First-principles data

Task: estimate the HSE06 hybrid DFT result for C at the Al position in α-Al2O3 (R-3c) (total spin moment of 2 μB in the +3 charge state and 1 μB in the +2 charge state).
Answer: E(3+/2+) - E_VBM 0.27 eV and E_CBM - E(3+/2+) 7.85 eV

Q: What does r2SCAN+rVV10 give for ZB AlN containing 25% calcium and 25% tin (cation basis) (fully relaxed, single Al24Ca12Sn12N48 SQS)?
A: The mean Al charge state from Bader partitioning, positive for electron loss is 2.48 e, the mean Sn charge state from Bader partitioning, positive for electron loss is 1.94 e, the mean Ca charge state from Bader partitioning, positive for electron loss is 1.43 e and the mean N charge state from Bader partitioning, positive for electron loss is -2.08 e.

Q: What does HSE06 hybrid DFT give for a complex of C at the N position and Y at the Al position in 2H-AlN (minimum-energy configuration at every charge state) (remark: not checked against measurements)?
A: The minimum principal component of the elastic dipole tensor for q = 0 (positive = expansive) is 13.3 eV, the P_2 (q = 0), elastic dipole tensor eigenvalue with P_1 ≤ P_2 ≤ P_3 (positive for expansion) is 24.6 eV and the P_1 in the 0 charge state (elastic dipole principal values ordered P_1 ≥ P_2 ≥ P_3, positive for dilatation of the crystal) is 24.6 eV.

Q: What does r2SCAN on HSE06 geometries give for a complex of Ga at the Hf position and Ta at the Hf position in ordered Hf0.5Zr0.5O2 (Pc) (polar orthorhombic phase, Hf and Zr in alternate (001) planes, charge -1, spin 1/2, about C1 symmetry, nucleus: Zr with 7 O at 2.03 to 2.29 Å, 3.44 Å from the atom with the most spin) (remark: not checked against measurements)?
A: The ⁹¹Zr quadrupole coupling constant C_Q is -24.3 MHz.

Task: estimate the r2SCAN meta-GGA result for InSb:C (F-43m, N_C = 2.3×10²⁰ cm⁻³, 1.56% of Sb sites) (neutral dopants in a periodic supercell, undoped r2SCAN+rVV10 lattice parameters) (remark: not checked against measurements).
Answer: SOC correction to E_V − E_F in a rigid-band model of the pristine host at equal hole density 0.124 eV

Q: What does r2SCAN with HSE06 band edges give for an interstitial Co atom in ZnInGaO4 (R3m) (remark: a lower state may be missing; a further charge may be stable; a charge may not be stable; the carriers may be the host's own; the guest may have taken a host atom's site)?
A: The highest stable defect charge state is 4 e.

Task: estimate the rev-vdW-DF2//r2SCAN+rVV10 result for the reaction O-H* + O-Al(OMe)2* → (O)2Al(OMe)* + MeOH (later ligand exchange; following O-H* + Al(OMe)3 → O-Al(OMe)2* + MeOH; the grafted Al is bonded to one O and one OH of the surface) on amorphous SiO2 with 4.1 OH per nm² (1.45 nm² cell) (remark: r2SCAN+rVV10 missed its lab check on barriers; one patch of a glass that a learned potential made).
Answer: energy barrier 0.08 eV, reverse barrier height measured from the adsorbed product state 0.19 eV and effective activation barrier E_eff (maximum height of any state above any preceding state, desorption included) 1.64 eV

Task: estimate the r2SCAN meta-GGA result for an interstitial F atom in monoclinic ZrO2 (charge -1, C1 symmetry, atom: the defect's F, with 3 Zr and 6 O as neighbours).
Answer: highest local vibrational mode (LVM) frequency with only this atom allowed to move 447 cm-1, middle principal Einstein frequency of the atom with the rest of the lattice held fixed 386 cm-1, Einstein-oscillator wavenumber ν̃_E for one atom vibrating along its axis of smallest force constant in an otherwise rigid lattice 237 cm-1 and largest wavenumber from the one-atom partial Hessian (rest of the 72-site supercell frozen, one k-point) 447 cm-1

Q: What does RPBE ΔSCF on r2SCAN+rVV10 geometries give for an N atom (in NH2; bonded to 2 H, and to 2 W of the surface; one of 2 alike) of the adsorbed product of the step N2H4 → NH2* + NH2* (N2H4 dissociates at its N-N bond) on bare W(110) (coverage 0.88 per nm²) (remark: not checked against measurements; the product may have lower forms)?
A: The N 1s binding energy shift with respect to N bound to 2 H and another N in gaseous N2H4 (adsorbate-free surface's work function added) is -2.93 eV.

Task: estimate the detailed balance with unit sticking on optB88-vdW//rev-vdW-DF2 result for Al(CH3)F2 on Al-terminated Ni2Al3(10-11) (remark: the same calculation in rev-vdW-DF2 missed its lab check on binding energies).
Answer: log10 k_des(200 °C) in s⁻¹ -7.7, log10 k_des(300 °C) in s⁻¹ -3.4 and log10 k_des(400 °C) in s⁻¹ -0.4

Task: estimate the HSE06 hybrid DFT result for Al on La's site next to interstitial O in hexagonal La2O3 (P-3m1) (charge +1, spin 1/2, about C1 symmetry).
Answer: sum of Al atomic spin populations -0.01 electrons, sum of La atomic spin populations -0.01 electrons and sum of O atomic spin populations 1.01 electrons

Q: What does detailed balance with unit sticking on r2SCAN+rVV10//rev-vdW-DF2 give for Al(CH3)F2 on the Al-terminated (110) surface of D0₂₃ ZrAl3 (remark: the same calculation in rev-vdW-DF2 missed its lab check on binding energies)?
A: The log10 k_des(200 °C) in s⁻¹ is -5.9, the log10 k_des(300 °C) in s⁻¹ is -1.8 and the log10 k_des(400 °C) in s⁻¹ is 1.0.